Simulation summary

Q: What does PBEsol on rescaled r2SCAN geometries give for a free-standing [110] NW (diameter 0.96 nm) of niobium arsenide [I41md] (20 atoms per repeat, as Nb10As10, 300 K, current along the wire) (remark: not checked against measurements; partly reconstructed from the ideal cut)?
A: The ballistic conductance Gb is 3.50 G₀, the specific ballistic conductance Gb/A is 0.381 ×10¹⁵ S/m², the ballistic conductance per unit area normalised by its bulk value is 6.20 and the relative conductivity σ/σ_bulk (constant-τ approximation, same τ for both) is 4.36.

Task: estimate the r2SCAN result for a free-standing [001] NW (diameter 1.07 nm) of nickel monosilicide [Pnma] (42 atoms per repeat, as Ni21Si21, 300 K, current along the wire) (remark: not checked against measurements; partly reconstructed from the ideal cut).
Answer: conductance in the ballistic limit (Fermi energy shifted by -0.2 eV) 2.46 G₀, conductance in the ballistic limit (Fermi energy shifted by -0.1 eV) 2.99 G₀, conductance in the ballistic limit (Fermi energy shifted by +0.1 eV) 2.59 G₀ and conductance in the ballistic limit (Fermi energy shifted by +0.2 eV) 2.09 G₀

Task: estimate the PBEsol + non-self-consistent spin-orbit coupling on rescaled r2SCAN geometries result for a free-standing [110] NW (diameter 0.47 nm) of molybdenum disilicide [I4/mmm] (6 atoms per repeat, as Mo2Si4, 300 K, current along the wire) (remark: not checked against measurements; partly reconstructed from the ideal cut; functionals differ widely on its moments; its moments gain little, and may vanish with more k-points; very sensitive to the Fermi level).
Answer: ballistic conductance Gb 1.21 G₀, specific ballistic conductance Gb/A 0.531 ×10¹⁵ S/m², ballistic conductance per unit area normalised by its bulk value 4.39 and relative conductivity σ/σ_bulk (constant-τ approximation, same τ for both) 2.86

Task: estimate the r2SCAN result for a free-standing [001] NW (diameter 0.45 nm) of Ru2Si [Pnma] (9 atoms per repeat, as Ru6Si3, 300 K, current along the wire) (remark: not checked against measurements; partly reconstructed from the ideal cut; magnetic here, unlike the bulk, perhaps spuriously; a lower magnetic state may have been missed).
Answer: conductance in the ballistic limit (Fermi energy shifted by -0.2 eV) 1.09 G₀, conductance in the ballistic limit (Fermi energy shifted by -0.1 eV) 0.515 G₀, conductance in the ballistic limit (Fermi energy shifted by +0.1 eV) 0.546 G₀ and conductance in the ballistic limit (Fermi energy shifted by +0.2 eV) 1.46 G₀

Q: What does PBEsol on rescaled r2SCAN geometries give for a free-standing [111] NW (diameter 0.81 nm) of AlIr [Pm-3m] (20 atoms per repeat, as Al10Ir10, 300 K, current along the wire) (remark: not checked against measurements)?
A: The conductance in the ballistic limit (Fermi energy shifted by -0.2 eV) is 4.01 G₀, the conductance in the ballistic limit (Fermi energy shifted by -0.1 eV) is 4.29 G₀, the conductance in the ballistic limit (Fermi energy shifted by +0.1 eV) is 3.39 G₀ and the conductance in the ballistic limit (Fermi energy shifted by +0.2 eV) is 1.84 G₀.

Q: What does r2SCAN give for a free-standing [111] NW (diameter 0.99 nm) of copper [Fm-3m] (42 atoms per repeat, 300 K, current along the wire) (remark: not checked against measurements)?
A: The ballistic conductance Gb is 8.15 G₀, the specific ballistic conductance Gb/A is 0.815 ×10¹⁵ S/m², the ballistic conductance per unit area normalised by its bulk value is 0.729 and the relative conductivity σ/σ_bulk (constant-τ approximation, same τ for both) is 0.520.

Task: estimate the RPBE on rescaled r2SCAN geometries result for a free-standing [100] NW (diameter 1.27 nm) of tungsten [Im-3m] (25 atoms per repeat, 300 K, current along the wire) (remark: not checked against measurements).
Answer: ballistic conductance Gb 18.3 G₀, specific ballistic conductance Gb/A 1.11 ×10¹⁵ S/m², ballistic conductance per unit area normalised by its bulk value 1.23 and relative conductivity σ/σ_bulk (constant-τ approximation, same τ for both) 0.899

Q: What does r2SCAN give for a free-standing [111] NW (diameter 1.97 nm) of niobium [Im-3m] (48 atoms per repeat, 300 K, current along the wire) (remark: not checked against measurements; the k-mesh may miscount a channel)?
A: The conductance in the ballistic limit (Fermi energy shifted by -0.2 eV) is 32.1 G₀, the conductance in the ballistic limit (Fermi energy shifted by -0.1 eV) is 33.5 G₀, the conductance in the ballistic limit (Fermi energy shifted by +0.1 eV) is 34.4 G₀ and the conductance in the ballistic limit (Fermi energy shifted by +0.2 eV) is 32.7 G₀.

Task: estimate the r2SCAN result for a free-standing [111] NW (diameter 0.99 nm) of gold [Fm-3m] (31 atoms per repeat, 300 K, current along the wire) (remark: not checked against measurements).
Answer: conductance in the ballistic limit (Fermi energy shifted by -0.2 eV) 3.85 G₀, conductance in the ballistic limit (Fermi energy shifted by -0.1 eV) 6.99 G₀, conductance in the ballistic limit (Fermi energy shifted by +0.1 eV) 6.69 G₀ and conductance in the ballistic limit (Fermi energy shifted by +0.2 eV) 6.00 G₀

Task: estimate the r2SCAN result for a free-standing [110] NW (diameter 0.46 nm) of cobalt disilicide [Fm-3m] (5 atoms per repeat, as Co2Si3, 300 K, current along the wire) (remark: not checked against measurements; magnetic here, unlike the bulk, perhaps spuriously; functionals differ widely on its moments; a lower magnetic state may have been missed).
Answer: conductance in the ballistic limit (Fermi energy shifted by -0.2 eV) 3.45 G₀, conductance in the ballistic limit (Fermi energy shifted by -0.1 eV) 3.48 G₀, conductance in the ballistic limit (Fermi energy shifted by +0.1 eV) 2.96 G₀ and conductance in the ballistic limit (Fermi energy shifted by +0.2 eV) 3.01 G₀

Q: What does PBEsol on rescaled r2SCAN geometries give for a free-standing 1.07 nm diameter [110] nanowire of RhSi [P213] (46 atoms per repeat, as Rh23Si23, 300 K, current along the wire) (remark: not checked against measurements)?
A: The conductance in the ballistic limit (Fermi energy shifted by -0.2 eV) is 0.910 G₀, the conductance in the ballistic limit (Fermi energy shifted by -0.1 eV) is 1.29 G₀, the conductance in the ballistic limit (Fermi energy shifted by +0.1 eV) is 1.43 G₀ and the conductance in the ballistic limit (Fermi energy shifted by +0.2 eV) is 1.15 G₀.

Q: What does PBEsol on rescaled r2SCAN geometries give for a free-standing [0001] NW (diameter 0.65 nm) of niobium disilicide [P6222] (15 atoms per repeat, as Nb5Si10, 300 K, current along the wire) (remark: not checked against measurements; partly reconstructed from the ideal cut)?
A: The conductance in the ballistic limit (Fermi energy shifted by -0.2 eV) is 2.67 G₀, the conductance in the ballistic limit (Fermi energy shifted by -0.1 eV) is 2.94 G₀, the conductance in the ballistic limit (Fermi energy shifted by +0.1 eV) is 3.00 G₀ and the conductance in the ballistic limit (Fermi energy shifted by +0.2 eV) is 2.17 G₀.

Q: What does r2SCAN give for a free-standing 0.47 nm diameter [10-10] nanowire of Ru [P63/mmc] (6 atoms per repeat, 300 K, current along the wire) (remark: not checked against measurements; magnetic here, unlike the bulk, perhaps spuriously; another spin state competes; a lower magnetic state may have been missed)?
A: The conductance in the ballistic limit (Fermi energy shifted by -0.2 eV) is 2.14 G₀, the conductance in the ballistic limit (Fermi energy shifted by -0.1 eV) is 2.65 G₀, the conductance in the ballistic limit (Fermi energy shifted by +0.1 eV) is 2.02 G₀ and the conductance in the ballistic limit (Fermi energy shifted by +0.2 eV) is 2.48 G₀.

Q: What does RPBE on rescaled r2SCAN geometries give for a free-standing [110] NW (diameter 0.8 nm) of rhodium aluminide [Pm-3m] (16 atoms per repeat, as Al8Rh8, 300 K, current along the wire) (remark: not checked against measurements)?
A: The ballistic conductance Gb is 3.50 G₀, the specific ballistic conductance Gb/A is 0.526 ×10¹⁵ S/m², the ballistic conductance per unit area normalised by its bulk value is 1.25 and the relative conductivity σ/σ_bulk (constant-τ approximation, same τ for both) is 0.904.

Q: What does PBEsol + non-self-consistent spin-orbit coupling on rescaled r2SCAN geometries give for a free-standing [110] NW (diameter 0.6 nm) of tantalum arsenide [I41md] (8 atoms per repeat, as Ta4As4, 300 K, current along the wire) (remark: not checked against measurements; partly reconstructed from the ideal cut)?
A: The ballistic conductance Gb is 3.00 G₀, the specific ballistic conductance Gb/A is 0.824 ×10¹⁵ S/m², the ballistic conductance per unit area normalised by its bulk value is 23.1 and the relative conductivity σ/σ_bulk (constant-τ approximation, same τ for both) is 49.8.

Q: What does r2SCAN give for a free-standing 1.33 nm diameter [111] nanowire of RuAl [Pm-3m] (54 atoms per repeat, as Al27Ru27, 300 K, current along the wire) (remark: not checked against measurements; magnetic here, unlike the bulk, perhaps spuriously; functionals differ widely on its moments; the k-mesh may miscount a channel)?
A: The ballistic conductance Gb is 10.8 G₀, the specific ballistic conductance Gb/A is 0.602 ×10¹⁵ S/m², the ballistic conductance per unit area normalised by its bulk value is 0.434, the relative conductivity σ/σ_bulk (constant-τ approximation, same τ for both) is 0.178 and the percentage of ballistic conductance carried by majority-spin electrons is 47 %.